DFT results

crystal  symmetry  system  method  remark  ¹⁷O HFC principal value A_ii (lowest in magnitude) [MHz]  ¹⁷O principal hyperfine coupling constant (middle by magnitude) [MHz]  principal component of A(¹⁷O) with the largest absolute value [MHz]  core spin-polarisation contribution to A_iso(¹⁷O) [MHz]
rutile stannic oxide  P42/mnm  chromium atom occupying a tin lattice site, charge +1, spin 1/2, about D2h symmetry, nucleus: O with 1 Cr at 1.90 Å and 2 Sn at 2.12 to 2.14 Å, 1.9 Å from the atom with the most spin, mean of 4 alike  HSE06 hybrid DFT  the ground state is unsure  3.76  -7.54  26.2  -9.34